Simulation summary

| compound | symmetry | method | result |
|---|---|---|---|
| MnTiSb$_2$O$_8$ | Cmmm, #65 | r²SCAN+U | K$_0$ 192 GPa |
| TaMoIr$_2$ | I4/mmm, #139 | r²SCAN | ρλ along the worst axis 9.72 ×10⁻¹⁶ Ω m² |
| C8H32Mg2N2O24 | P-1 | HSE06 | calculated direct band gap 4.36 eV; calculated E$_g$^SOC 4.31 eV |
| Ga$_3$AlSe$_4$ | P6$_3$mc, #186 | r²SCAN+rVV10 | C$_{11}$ 103 GPa; C$_{12}$ 27.9 GPa; C$_{13}$ 9.9 GPa; C$_{33}$ 33.3 GPa; C$_{44}$ 8.8 GPa |
| ScAuZn | P$\bar{6}$m2, #187 | r²SCAN | Im ε$_{inter}$ at ħω = 3 eV 7.8; Im ε$_{inter}$ at ħω = 5 eV 8.2 |
| Co$_2$CrV$_3$(PO$_4$)$_6$ | P1, #1 | r²SCAN+U | energy above the hull (EAH) 10 meV atom⁻¹; volumetric mass density 3.47 g/cm^3 |
| CaSc2Pd2 | P4/mbm | r²SCAN | average interband ε₂ between 800 and 2500 nm 31 |
| HfNi$_5$P$_2$ | Immm, #71 | r²SCAN | reflectance dip wavelength 430 nm; reflectivity at the dip wavelength 38 % |
| Zr$_4$PS$_5$ | C2/m, #12 | r²SCAN | Zr–S nearest-neighbor distance 2.55 Å; Zr–P nearest-neighbor distance 2.57 Å |
| Co2(PO4)Cl | C2/c | r²SCAN+U | 3p orbital population per Cl atom (occupied states) 5.6; occupied Cl 3p band centre relative to the VBM -2.72 eV |
| LaScSi | I4/mmm, #139 | r²SCAN | free-carrier plasma frequency 2.11 eV; root-mean-square Fermi velocity 2.85 ×10⁵ m/s; product of resistivity and mean free path 33.0 ×10⁻¹⁶ Ω m²; smallest intraband plasma frequency 1.50 eV; ħω_p (max) 2.36 eV; product of resistivity and electron mean free path along the most favourable axis 26.5 ×10⁻¹⁶ Ω m² |
| Hf$_2$TiTaN | P4/mmm, #123 | r²SCAN | EFG tensor eigenvalue V$_{zz}$ for Hf -20.1 ×10²¹ V/m²; η of the EFG at Hf 0.01; Hf quadrupolar coupling constant C$_Q$ (absolute value) 1639 MHz; frequency of the uppermost Hf NQR line 351 MHz; EFG tensor eigenvalue V$_{zz}$ for Ti -7.53 ×10²¹ V/m²; η of the EFG at Ti 0.00 |